Calculated properties

* ScCo4Sn2Ge4 (I-42m): r2SCAN optical dielectric constant (real part, 633 nm) 13, Im(ε) at 633 nm 24
* PaU4O10 (I4/m): r2SCAN+U average net Bader charge per Pa atom 2.93 e, average net Bader charge per U atom 2.56 e, average net Bader charge per O atom -1.32 e
* Cs2CdGeCl6 (Fm-3m): r2SCAN+rVV10 average net Bader charge per Cs atom 0.88 e, average net Bader charge per Cd atom 1.21 e, average net Bader charge per Ge atom 1.22 e, average net Bader charge per Cl atom -0.70 e
* TiZn (Pmma): r2SCAN average volume per atom 15.5 Å³ per atom
* Ba2PdPH (P21/m): r2SCAN+rVV10 energy separation between the two highest valence bands 0.40 eV
* NbMnRuSi (F-43m): HSE06 theoretical direct band gap 0.87 eV, theoretical Eg^SOC 0.30 eV, theoretical SOC-corrected minimum direct gap 0.81 eV
* Nb2Mn3Ga (C2): r2SCAN Nb 4d projected DOS at the Fermi level (states/eV per Nb atom) 0.92, Mn 3d projected DOS at the Fermi level (states/eV per Mn atom) 0.62, Ga 4s projected DOS at the Fermi level (states/eV per Ga atom) 0.037, Ga 4p projected DOS at the Fermi level (states/eV per Ga atom) 0.23
* Mg2Zn4Ga5 (Immm): r2SCAN 400–700 nm absorption cross section per volume of a sphere in water in the small-particle limit 5.0 μm²/μm³, 700–1350 nm absorption cross section per volume of a sphere in water in the small-particle limit 1.3 μm²/μm³
* NiGaCr4Se8 (F-43m): r2SCAN average volume per atom 20.4 Å³ per atom
* C16H13ClN2S (P-1): r2SCAN+rVV10 hole effective mass at 19° from the normal to the ac plane 4.9 m_e, hole mass 17° off the a-axis 6.4 m_e, hole effective mass at 19 degrees from the crystallographic c direction 24 m_e
* La6Sb3AsP2 (C2/m): r2SCAN+rVV10 average net Bader charge per La atom 1.64 e, average net Bader charge per Sb atom -1.56 e, average net Bader charge per As atom -1.69 e, average net Bader charge per P atom -1.75 e
* Hf2ZrNiPd3As4 (Pm): r2SCAN occupation n_4d per Pd atom 9.2, Pd 4d-band center vs. EF (occupied states) -3.71 eV, occupation n_4s per As atom 1.5, As 4s-band center vs. EF (occupied states) -12.12 eV, occupation n_4p per As atom 3.7, As 4p-band center vs. EF (occupied states) -4.22 eV
* Y3Ag2Si4 (C2/m): r2SCAN average volume per atom 20.2 Å³ per atom
* Na3H2Cl (P-3m1): r2SCAN effective mass of electrons in the (001) plane 0.50 m_e, effective electron mass in the c direction 0.91 m_e
* C2H5N3OS (P2_1/c): r2SCAN+rVV10 EFG tensor eigenvalue Vzz for O -14.2 ×10²¹ V/m², electric field gradient asymmetry η at the oxygen nucleus 0.27, magnitude of CQ(O) 8.80 MHz, highest ν_NQR(O) 2.60 MHz, EFG tensor eigenvalue Vzz for S 22.3 ×10²¹ V/m², electric field gradient asymmetry η at the sulfur nucleus 0.42
* CoIr3 (I4/mmm): r2SCAN bare conduction-electron plasma energy Ep 6.51 eV, minimum unscreened ħω_p over polarizations 5.83 eV, localised surface plasmon Q factor (−ε1/ε2) for 633 nm light 0.26, solar-weighted absorptance of an optically thick sample 27 %, daylight transmission at 10 nm thickness 8 %, width of the energy range where the principal components of Re ε differ in sign 0.00 eV
* WCoRuIr (Pmmm): r2SCAN 400–700 nm absorption cross section per volume of a sphere in water in the small-particle limit 6.8 μm²/μm³, 700–1350 nm absorption cross section per volume of a sphere in water in the small-particle limit 2.1 μm²/μm³
* PrAgAs2 (Pnma): r2SCAN ΔHf -0.90 eV per atom
* C6H6KNaO7 (P-1): r2SCAN+rVV10 me* 13.00 m_e
* VMoGaC (P6_3mc): r2SCAN optical dielectric constant (real part, 633 nm) 10, Im(ε) at 633 nm 14
* Ca2CoC (I-42d): r2SCAN net magnetization 0.00 μB per atom
* Ca2BN2Cl (Pnma): r2SCAN shear modulus G 27.7 GPa, Young's modulus (Y) 73.0 GPa, Poisson's ratio 0.32, ρ 2.52 g/cc, bulk modulus under hydrostatic loading 66.0 GPa, AU 0.12 [measured: Ca2BN2Cl (orthorhombic): density 2.5 g/cm³ (from X-ray cell)]
* Na2LiVCl6 (R3): r2SCAN+U theoretical band gap 1.51 eV
* NiBO3 (R-3c): r2SCAN+U L* (CIELAB colour) 55, CIELAB a* -1, CIELAB yellow-blue coordinate b* 22, colour coordinate C* (CIELAB) 22